r2SCAN+D3(BJ)+SOC gives Sb substituting for Ti in δ′-Ti2N (I41/amd) (1 in 20) a density of states within about 0.4 eV of the Fermi energy of 0.528 states/eV per atom.
DFT (PBEsol) predicts that YCu3Ga2 (#194) has a density of states within about 0.4 eV of the Fermi energy of 0.437 states/eV per atom.
DFT (r2SCAN) predicts that Ga_B in ZrCo2BSi (#107) (1 in 5) has a density of states within about 0.4 eV of the Fermi energy of 0.481 states/eV per atom.
DFT (PBEsol) predicts that a neutral Fr vacancy in Fr2WF6 (Fm-3m) (36-atom cell) (remark: doubtful: the average over energy may be far from the value at the Fermi level itself, and can even change the other way) has a density of states within about 0.4 eV of the Fermi energy of 0.960 states/eV per atom.
r2SCAN+D3(BJ)-ATM gives In_Sn in Pd9Ag2Sn (#123) (1 in 4) a density of states within about 0.4 eV of the Fermi energy of 0.788 states/eV per atom.
HSEsol gives Hf2Ni2BiSb (#12) (remark: doubtful: the average over energy may be far from the value at the Fermi level itself, and can even change the other way) a density of states within about 0.4 eV of the Fermi energy of 0.438 states/eV per atom.
HSE06+D3(BJ) predicts that neutral Li_i in RbO8 (#123) (36-atom cell) has a density of states within about 0.4 eV of the Fermi energy of 0.329 states/eV per atom.
HISS gives La_Y in Mg3Y3Pt2Al (#157) (1 in 9) a density of states within about 0.4 eV of the Fermi energy of 0.551 states/eV per atom.